{"compound": "Te-I", "system": "Ni_i defect", "method": "DD-RSH-CAM", "remark": "this charge state isn't settled", "Ni–Te nearest-neighbour bond length for charge +2 [Å]": 2.69}